{"formula": "Nb3WS3Se4Te", "sg": "Cm", "xc": "rev-vdW-DF2", "ΔEf [eV/atom]": -0.86}
{"formula": "TiSnSi2O8", "sg": "P3", "xc": "optB86b-vdW", "remark": "doubtful: it includes the strain energy of another functional's geometry", "ΔEf [eV/atom]": -2.54}
{"formula": "W2MoS5Te", "sg": "Cm", "xc": "PBE+D3(BJ)", "ΔEf [eV/atom]": -0.80}
{"formula": "W2Mo", "sg": "Fmmm", "xc": "PBE", "ΔEf [eV/atom]": 0.00}
{"formula": "HfZrTaS6", "sg": "Cm", "case": "sheet, thickness 1 layer", "xc": "PBEsol", "remark": "doubtful: it includes the strain energy of another functional's geometry", "ΔEf [eV/atom]": -1.38}
{"formula": "Ga2TeSe", "sg": "Cm", "xc": "PET-OMAD-S (machine-learned potential)", "remark": "doubtful: it includes the strain energy of another functional's geometry", "ΔEf [eV/atom]": -0.41}
{"formula": "La3Sc", "sg": "P63/mmc", "xc": "LDA", "ΔEf [eV/atom]": 0.06}
{"formula": "Li5CdAg6Sn4", "sg": "Fmm2", "xc": "PBE", "ΔEf [eV/atom]": -0.22}